Relaxed structures from a DFT study of the reaction O-H* + Ga(NMe2)3 → O-Ga(NMe2)2* + HNMe2 (first ligand exchange) on hydroxylated α-Al2O3(0001), with 15.3 bridging OH per nm²

They can include metastable forms, forms that only their symmetry keeps from distorting, and reference structures, such as a clean host or a free molecule. Many lattices were held, and may come from another functional. Learned potentials proposed many of the starting structures, and made any amorphous part.

A slab (49 Al, 4 C, 1 Ga, 32 H, 2 N and 84 O atoms), relaxed in r2SCAN+rVV10 with the first 35 atoms held:
172
Lattice="12.5758 0 0 -6.2879 10.891 0 0 0 25" pbc="T T F"
Al 0.001 0 6
Al 8.085 1.556 6
Al 3.594 3.112 6
Al -0.897 4.668 6
Al 7.187 6.224 6
Al 2.696 7.78 6
Al -1.796 9.335 6
O 11.002 0.59 6.137
O 1.299 1.069 6.137
O 3.871 1.453 6.137
O 6.511 2.146 6.137
O 9.383 2.625 6.137
O -0.621 3.009 6.137
O 2.019 3.702 6.137
O 4.892 4.181 6.137
O 7.464 4.565 6.137
O -2.472 5.258 6.137
O 0.401 5.737 6.137
O 2.972 6.121 6.137
O 5.612 6.814 6.137
O -4.091 7.293 6.137
O -1.519 7.677 6.137
O 1.121 8.369 6.137
O 3.994 8.848 6.137
O 6.565 9.233 6.137
O -3.37 9.925 6.137
O -0.498 10.404 6.137
O 2.074 10.789 6.137
Al 5.391 1.038 7.002
Al 0.899 2.594 7.002
Al 8.984 4.149 7.002
Al 4.492 5.705 7.002
Al 0.001 7.261 7.002
Al -4.491 8.817 7.002
Al 3.594 10.373 7.002
Al 2.694 0.518 7.281
Al 10.779 2.072 7.278
Al 6.291 3.629 7.278
Al 1.798 5.188 7.273
Al -2.695 6.745 7.278
Al 5.392 8.298 7.279
Al 0.898 9.855 7.279
O 4.272 0.071 8.28
O 6.785 0.558 8.276
O 9.597 0.929 8.278
O -0.22 1.622 8.277
O 2.293 2.118 8.279
O 5.108 2.49 8.281
O 7.872 3.175 8.282
O 10.382 3.665 8.281
O 0.61 4.043 8.272
O 3.386 4.733 8.27
O 5.897 5.223 8.28
O 8.707 5.596 8.28
O -1.119 6.292 8.273
O 1.398 6.783 8.277
O 4.217 7.156 8.271
O 6.975 7.842 8.281
O -3.094 8.341 8.279
O -0.289 8.715 8.278
O 2.478 9.401 8.279
O 4.99 9.891 8.278
O -4.778 10.265 8.276
Al 3.598 3.115 9.15
Al -0.904 4.667 9.139
Al 6.288 10.887 9.148
Al 8.085 1.548 9.151
Al 7.202 6.223 9.153
Al 2.705 7.784 9.155
Al -1.807 9.344 9.158
Al 5.379 1.04 9.613
Al 0.9 2.58 9.597
Al 8.985 4.14 9.613
Al 4.516 5.699 9.589
Al -0.018 7.282 9.594
Al -4.488 8.821 9.619
Al 3.585 10.361 9.612
O 2.204 3.641 10.43
O 0.191 5.623 10.424
O 3 6.348 10.419
O 8.357 0.115 10.462
O 11.176 0.463 10.468
O 1.083 0.949 10.45
O 3.851 1.685 10.456
O 6.7 2.03 10.463
O 9.207 2.513 10.473
O -0.599 3.221 10.482
O 4.696 4.079 10.48
O 7.469 4.781 10.465
O -2.278 5.128 10.473
O 5.808 6.688 10.464
O 8.31 7.18 10.468
O -1.526 7.904 10.459
O 1.298 8.245 10.465
O 3.797 8.73 10.467
O 6.554 9.436 10.465
O -3.201 9.827 10.479
O -0.691 10.304 10.463
Al 1.79 5.258 11.215
Al 10.796 2.053 11.396
Al 6.288 3.622 11.386
Al -2.67 6.733 11.392
Al 5.375 8.265 11.383
Al 0.893 9.845 11.385
Al 2.648 0.578 11.458
Al 8.069 1.569 11.72
Al 3.554 3.079 11.725
Al -0.888 4.662 11.715
Al 7.184 6.236 11.72
Al -1.845 9.382 11.72
Al 6.24 10.85 11.709
Al 2.637 7.748 11.76
O 5.119 2.633 12.539
H 1.175 3.319 12.525
O 4.035 0.006 12.629
O 6.954 0.436 12.617
O 9.612 1.098 12.57
O 2.309 2.101 12.555
O 7.664 3.091 12.628
O -1.984 3.534 12.624
H 8.409 3.717 12.649
O 0.726 4.222 12.624
O 6.051 5.103 12.609
H 4.02 5.292 12.627
O 8.727 5.754 12.572
O -1.266 6.184 12.613
O 1.584 6.538 12.56
H -0.51 6.802 12.627
O 4.215 7.282 12.556
O 6.764 7.748 12.627
O -2.926 8.204 12.613
O -0.297 8.895 12.566
O 2.261 9.296 12.622
O 5.114 9.728 12.605
H 3.039 9.883 12.646
O -4.794 10.443 12.596
H 4.767 0.644 12.671
O -0.427 1.467 12.653
H 0.467 1.86 12.68
O 3.267 4.662 12.68
H 7.509 8.374 12.663
H 7.377 0.132 13.425
H 6.448 4.801 13.431
H -2.51 7.943 13.439
H 5.523 9.445 13.427
H 9.77 1.348 13.481
H 5.312 2.762 13.466
H -1.588 3.248 13.451
H 8.877 6.045 13.473
H 4.365 7.524 13.471
H -0.176 9.198 13.467
H -4.623 10.826 13.46
H 2.322 2.814 13.985
Ga 1.831 5.278 13.957
H 1.315 8.043 14.342
N 2.22 3.39 14.877
H 0.238 2.717 14.987
H 4.25 3.9 15.081
C 1.238 7.696 15.37
H 3.861 2.213 15.518
N 1.689 6.326 15.478
C 1.133 2.729 15.612
C 3.513 3.254 15.565
H 0.192 7.812 15.713
H 1.399 1.69 15.843
H 1.855 8.358 16.001
H 0.91 3.247 16.546
H 3.439 3.546 16.613
C 1.663 5.893 16.851
H 2.059 4.888 16.97
H 0.645 5.908 17.281
H 2.278 6.559 17.48
